Q: What does r2SCAN+D3(BJ) give for Hf2TiS2Se4 (space group C2/m)?
A: The formation energy is -1.57 eV/atom.

Task: estimate the HSE06 result for WRu (space group P4/nmm, #129).
Answer: formation energy 0.14 eV/atom

Q: What does LDA give for ordered Cd0.25Hg0.75TlCl (space group I-42m, #121) (remark: doubtful: it includes the strain energy of another functional's geometry)?
A: The formation energy is -0.59 eV/atom.

Q: What does PBEsol give for Si4Ge3Sn (space group P3m1)?
A: The formation energy is 0.08 eV/atom.